Simulation summary

LiLaSe2 (space group R-3m) by AM05 → bulk modulus 39 GPa
C6H2B2Cl2Se4 (space group P-1) by r2SCAN+D3(BJ) (remark: doubtful) → hole mass (harmonic mean over directions) 3.007 m_e